First-principles data

Formula & Symmetry & Case & Theory & Remark & Result \\
\hline
Ba$_{2}$CaSbBr$_{2}$Cl & P4/mmm & - & HISS & - & atomic volume 40.3 Å³/atom \\
Pb$_{2}$Fe$_{2}$OS$_{2}$F$_{2}$ & I4/mmm & -2% biaxial strain in the (001) plane & r2SCAN & doubtful: the run may have ended in a false, metastable or unconverged electronic or spin state & D(E) averaged from about 0.2 eV below to about 0.2 eV above E$_{F}$ 0.222 states/eV per atom; spin polarisation near the Fermi level -99.00 % \\
rubidium potassium thallium bromide (RbKTl$_{2}$Br$_{4}$) & P2/m & - & mBEEF & - & E$_{form}$ -1.55 eV per atom \\
intermetallic NbVMo$_{2}$ & P4/mmm & - & AM05 & - & atomic volume 15.2 Å³/atom \\